Calculated properties

## Tl3AcBi2Te6 (C2/m)
r²SCAN+rVV10 results
theoretical min. direct gap (incl. SOC): 0.71 eV

## Ba2Cu(PO4)2 (C2/m)
DFT-r2SCAN results
E_above_hull: 0.0 meV atom⁻¹
cohesive energy of the solid: 5.56 eV per atom
density: 4.21 g/cm3

## La5SbS4 (I4/mmm)
r²SCAN+rVV10 results
elastic tensor component C11: 128 GPa
elastic tensor component C12: 79.6 GPa
elastic tensor component C13: 21.5 GPa
elastic tensor component C33: 191 GPa
elastic tensor component C44: 24.4 GPa
elastic tensor component C66: 84.3 GPa

## Ni6GeSi (P4/mmm)
DFT-r2SCAN results
electron occupation of the 3p subshell per silicon atom: 3.1
mean energy of the filled silicon 3p states measured from the Fermi level: -5.08 eV